[PBEsol+DMFT] BaMnAs2O8 (C2/m) (remark: not the ground state): highest long-lived on-site d-electron moment in the paramagnetic (PM) phase = 2.953 Bohr magnetons, maximum equal-time d-shell moment = 3.148 Bohr magnetons
[PBEsol+DMFT] NbWV2S8 (Imm2), chlorine replacing sulfur (Cl_{S}) (site 2 of 4), sublattice concentration 1/16: highest long-lived on-site d-electron moment in the paramagnetic (PM) phase = 0.527 Bohr magnetons, maximum equal-time d-shell moment = 1.861 Bohr magnetons
[PBEsol+DMFT] MoCo2 (Cmcm), (001) surface, 6.1 Å slab: highest long-lived on-site d-electron moment in the paramagnetic (PM) phase = 0.493 Bohr magnetons, maximum equal-time d-shell moment = 1.824 Bohr magnetons, quasiparticle mass enhancement = 1.730
[PBEsol+DMFT] spinel Ni2GeO4, palladium replacing nickel (Pd_{Ni}), sublattice concentration 1/8: highest long-lived on-site d-electron moment in the paramagnetic (PM) phase = 1.878 Bohr magnetons, maximum equal-time d-shell moment = 1.911 Bohr magnetons
[PBEsol+DMFT] GdPd2O4 (I41/a): highest long-lived on-site d-electron moment in the paramagnetic (PM) phase = 0.058 Bohr magnetons, maximum equal-time d-shell moment = 1.034 Bohr magnetons
[PBEsol+DMFT] CaMnAsH (P4/nmm), (100) surface, 7.6 Å slab: highest long-lived on-site d-electron moment in the paramagnetic (PM) phase = 3.312 Bohr magnetons, maximum equal-time d-shell moment = 3.494 Bohr magnetons
[PBEsol+DMFT] Co2AgAl2 (R3m), neutral cobalt monovacancy (V_{Co}) (next to 6 Al and 6 Co), 35-atom simulation cell: highest long-lived on-site d-electron moment in the paramagnetic (PM) phase = 0.769 Bohr magnetons, maximum equal-time d-shell moment = 1.581 Bohr magnetons
[PBEsol+DMFT] SrFe2P2 (I4/mmm): highest long-lived on-site d-electron moment in the paramagnetic (PM) phase = 0.190 Bohr magnetons, maximum equal-time d-shell moment = 1.680 Bohr magnetons, quasiparticle mass enhancement = 1.305
[PBEsol+DMFT] MnCo2As2 (P-3m1): highest long-lived on-site d-electron moment in the paramagnetic (PM) phase = 3.426 Bohr magnetons, maximum equal-time d-shell moment = 3.606 Bohr magnetons
[PBEsol+DMFT] cubic Mn7CdO12: highest long-lived on-site d-electron moment in the paramagnetic (PM) phase = 3.948 Bohr magnetons, maximum equal-time d-shell moment = 4.029 Bohr magnetons
[PBEsol+DMFT] Pt5Au (P4/mmm), nickel replacing platinum (Ni_{Pt}) (site 3 of 3), 10% Ni substitution: highest long-lived on-site d-electron moment in the paramagnetic (PM) phase = 0.481 Bohr magnetons, maximum equal-time d-shell moment = 1.060 Bohr magnetons
[PBEsol+DMFT] Sb2Se2Te (R-3m), vanadium replacing antimony, sublattice concentration 1/14: highest long-lived on-site d-electron moment in the paramagnetic (PM) phase = 2.702 Bohr magnetons, maximum equal-time d-shell moment = 2.981 Bohr magnetons
[PBEsol+DMFT] RuIrCo (I4mm), neutral Co vacancy, 27-atom cell: highest long-lived on-site d-electron moment in the paramagnetic (PM) phase = 0.510 Bohr magnetons, maximum equal-time d-shell moment = 1.592 Bohr magnetons
[PBEsol+DMFT] LaPdNiSb2 (P4/nmm), (100) surface, 6.8 Å film: highest long-lived on-site d-electron moment in the paramagnetic (PM) phase = 0.093 Bohr magnetons, maximum equal-time d-shell moment = 0.990 Bohr magnetons, quasiparticle mass enhancement = 1.156
[PBEsol+DMFT] SrNi2Ge (P6_3/mmc), neutral native strontium interstitial (Sr_{i}), 32-atom simulation cell: highest long-lived on-site d-electron moment in the paramagnetic (PM) phase = 0.066 Bohr magnetons, maximum equal-time d-shell moment = 0.953 Bohr magnetons
[PBEsol+DMFT] Heusler MnCo2Sn, chromium replacing tin (Cr_{Sn}), sublattice concentration 1/8: highest long-lived on-site d-electron moment in the paramagnetic (PM) phase = 3.620 Bohr magnetons, maximum equal-time d-shell moment = 3.753 Bohr magnetons
[PBEsol+DMFT] orthorhombic CuGeO3, nanosheet, 2 layers thick (remark: not the ground state): highest long-lived on-site d-electron moment in the paramagnetic (PM) phase = 0.864 Bohr magnetons, maximum equal-time d-shell moment = 0.943 Bohr magnetons
[PBEsol+DMFT] PbMn2I6 (C2/m): highest long-lived on-site d-electron moment in the paramagnetic (PM) phase = 4.880 Bohr magnetons, maximum equal-time d-shell moment = 4.892 Bohr magnetons
[PBEsol+DMFT] Zr2VSe6 (R-3), nanosheet, 1 monolayer: highest long-lived on-site d-electron moment in the paramagnetic (PM) phase = 1.311 Bohr magnetons, maximum equal-time d-shell moment = 2.038 Bohr magnetons, quasiparticle mass enhancement = 2.153
[PBEsol+DMFT] BeTe (F-43m), chromium replacing beryllium (Cr_{Be}), sublattice concentration 1/27: highest long-lived on-site d-electron moment in the paramagnetic (PM) phase = 4.168 Bohr magnetons, maximum equal-time d-shell moment = 4.263 Bohr magnetons
[PBEsol+DMFT] MnFe2Co2 (P3m1): highest long-lived on-site d-electron moment in the paramagnetic (PM) phase = 0.719 Bohr magnetons, maximum equal-time d-shell moment = 2.112 Bohr magnetons
[PBEsol+DMFT] Co2SiGe3 (Pn-3m): highest long-lived on-site d-electron moment in the paramagnetic (PM) phase = 0.050 Bohr magnetons, maximum equal-time d-shell moment = 1.308 Bohr magnetons, quasiparticle mass enhancement = 1.153
[PBEsol+DMFT] Ru9Zn7Sb8 (Fm-3m), germanium replacing antimony (Ge_{Sb}) (4-fold site), sublattice concentration 1/8: highest long-lived on-site d-electron moment in the paramagnetic (PM) phase = 0.156 Bohr magnetons, maximum equal-time d-shell moment = 1.423 Bohr magnetons
[PBEsol+DMFT] LaTiO3 (C2/m): highest long-lived on-site d-electron moment in the paramagnetic (PM) phase = 0.144 Bohr magnetons, maximum equal-time d-shell moment = 1.286 Bohr magnetons, quasiparticle mass enhancement = 1.283
[PBEsol+DMFT] Mn2GeBr6 (C2/m), nanosheet, 1 monolayer: highest long-lived on-site d-electron moment in the paramagnetic (PM) phase = 4.870 Bohr magnetons, maximum equal-time d-shell moment = 4.883 Bohr magnetons
[PBEsol+DMFT] MnFe2PtNi4 (Amm2): highest long-lived on-site d-electron moment in the paramagnetic (PM) phase = 3.530 Bohr magnetons, maximum equal-time d-shell moment = 3.694 Bohr magnetons
[PBEsol+DMFT] LaRhPtAl2 (P4/nmm), (100) surface, 4.3 Å slab: highest long-lived on-site d-electron moment in the paramagnetic (PM) phase = 0.020 Bohr magnetons, maximum equal-time d-shell moment = 1.161 Bohr magnetons, quasiparticle mass enhancement = 1.010
[PBEsol+DMFT] Rh2CoAl4 (P4/mmm), Ag substituting for Rh (site 1 of 2), 1 in 8: highest long-lived on-site d-electron moment in the paramagnetic (PM) phase = 0.375 Bohr magnetons, maximum equal-time d-shell moment = 1.391 Bohr magnetons
[PBEsol+DMFT] V3CoGaSe8 (R3m), neutral vanadium monovacancy (v_{V}), 26-atom simulation cell: highest long-lived on-site d-electron moment in the paramagnetic (PM) phase = 0.833 Bohr magnetons, maximum equal-time d-shell moment = 1.954 Bohr magnetons
[PBEsol+DMFT] FeCo2InN (P2/m), chromium replacing cobalt (Cr_{Co}), sublattice concentration 1/12: highest long-lived on-site d-electron moment in the paramagnetic (PM) phase = 2.414 Bohr magnetons, maximum equal-time d-shell moment = 2.988 Bohr magnetons
[PBEsol+DMFT] ZrNbSn (I4/mmm): highest long-lived on-site d-electron moment in the paramagnetic (PM) phase = 0.104 Bohr magnetons, maximum equal-time d-shell moment = 1.729 Bohr magnetons, quasiparticle mass enhancement = 1.062
[PBEsol+DMFT] Co4Ni (C2/m), (100) surface, 7.1 Å slab: highest long-lived on-site d-electron moment in the paramagnetic (PM) phase = 1.397 Bohr magnetons, maximum equal-time d-shell moment = 1.803 Bohr magnetons, quasiparticle mass enhancement = 2.913